Calculations on a Ga atom (bonded to 4 O; 2.97 Å from the defect) at an O vacancy (charge +2; the missing O was bonded to 3 In; nearest metals In at 2.3 Å, In at 2.4 Å, In at 2.7 Å, Ga at 3.0 Å and Zn at 3.1 Å) in amorphous mixed oxide of indium, gallium and zinc in the atomic proportions 4:2:3 with r²SCAN (remark: such values missed their lab check; a learned potential made the glass; includes a lasting rearrangement of the glass) yield a ⁷¹Ga quadrupole coupling constant (C_Q) of 17.8 MHz and an electric field gradient asymmetry parameter of 0.10.

Calculations on polar orthorhombic HfO2 with Ce substituting for 6.25% of the cations ((001) film at -3% biaxial strain, one quasi-random Hf30Ce2O64 cell, single domain, axis 1 the long one and 3 along the polarization as counted from fluorite) with r2SCAN+rVV10 (remark: not checked against measurements; functionals disagree widely) yield a piezoelectric coefficient e33 of -0.61 C/m2.

Calculations on a Si atom (in C7H9O2Si; bonded to 2 O and C, and to O of the surface) of the adsorbed product of the step O-SiPh(OMe)2* + H2O → O-SiPh(OH)(OMe)* + MeOH (earlier: SiPh(OMe)3 binds at O-H and loses OMe as MeOH) on α-cristobalite SiO2(101) slab with single (Q3) silanols at a coverage of 4.9 nm⁻² (coverage 0.61 per nm²) with r2SCAN ΔSCF on r2SCAN+rVV10 geometries (remark: not checked against measurements; the product may have lower forms) yield a core-level Si 2p3/2 binding-energy shift (relative to Si bonded to 3 O and C in gaseous SiPh(OMe)3) of 0.58 eV, an initial-state part of the Si 2p3/2 shift (relative to Si bonded to 3 O and C in gaseous SiPh(OMe)3) of 1.14 eV and a final-state (screening) part of the Si 2p3/2 shift (relative to Si bonded to 3 O and C in gaseous SiPh(OMe)3) of -0.56 eV.

With HSE06, we obtain for an O vacancy holding one H (charge 0; as H on metal; the missing O was bonded to 2 In and 1 Ga; nearest metals In at 1.7 Å, In at 2.0 Å, Ga at 2.2 Å, Zn at 3.4 Å and Zn at 3.5 Å) in amorphous mixed oxide of indium, gallium and zinc in the atomic proportions 1:3:2 (remark: not checked against measurements; a learned potential made the glass) an energy measured from the midpoint of the two neighbouring charge states' energies (never thermodynamically stable if positive) of 1.00 eV.

Calculations on Ga-substituted 3C-SiC (F-43m, 0.926% of the Si sublattice, dopant concentration 4.5×10²⁰ cm⁻³) (periodic array of neutral dopants, at the undoped r2SCAN lattice, no spin-orbit coupling) with LAK on r2SCAN geometries (remark: not checked against measurements) yield an unfolded spectral weight at the Fermi level of 69 %, a relative Ga weight in the band's Fermi-surface states of 4.3 % and a wavefunction weight of the undoped band on the replaced atom at k_F of 0.3 %.

With HSE06 (partly with r2SCAN force constants) + T-matrix and Boltzmann transport, we obtain for Ba_C in diamond (C) (neutral, 1e20 defects/cm³) (remark: the same calculation in r2SCAN missed its lab check; from a small supercell, whose images affect the defect strongly) a reduction in lattice thermal conductivity at 300 K of 85 % and an increase in thermal resistivity at 300 K of 2.1 m K/kW.

Calculations on the reaction CN* → C* + N* on Si-terminated TiSi(210) (axes b < c < a) with r2SCAN+rVV10//rev-vdW-DF2 (remark: the same calculation in rev-vdW-DF2 missed its lab check) yield an energy barrier for the surface reaction from the adsorbed initial state of 1.61 eV.

Calculations on randomly placed W vacancies in WC (space group P-6m2) (11.8 per 100 lattice sites, or 24% of the W sites) with PBEsol (remark: some light atoms bonded to each other; not fully relaxed) yield a d_min(W–W) of 2.72 Å, a closest W···C contact of 1.94 Å and a d_min(C–C) of 1.31 Å.

With RPBE//rev-vdW-DF2, we obtain for the RhCl2 adsorbate on the Al/Rh-terminated RhAl(110) facet (remark: the same calculation in rev-vdW-DF2 missed its lab check) a ΔE_f (vs. Rh(s), HCl(g), H2(g)) of -0.96 eV.

With HSE06, we obtain for a Ga vacancy near the interface of Al2O3 on GaN(0001) (4.2 Å into the GaN from interface 2, the N face, (000-1), of GaN against Al2O3, at a site bonded to 4 N, Fermi level at the VBM of GaN, against α-Ga) (remark: one site in one model; a broken-symmetry spin state; a hybrid's energy for a metal is a doubtful reference; not checked against measurements) a ΔH_f (q = +1) of 7.12 eV.

With RPBE//r2SCAN+rVV10, we obtain for the etch step *CuBr + *Br → CuBr2(g) (the Cu is an adatom, and takes Br from the terrace) on Cu(100) with a terrace Br density of 1.0 per nm² (1.01 nm² cell) (remark: not checked against measurements; a higher saddle may lie on the way; the open-shell product is less sure) a max_(i<j) (E_j − E_i) along the reaction path, including desorption of 2.13 eV.

With r2SCAN-D4//ωB97X-D3(BJ), we obtain for the appearance of H⁺ from gaseous SiHFBr2 under electron impact (co-products: SiFBr2 + 2 e⁻) (remark: not checked against measurements) a thermodynamic energy threshold E_thr at 0 K of 17.28 eV.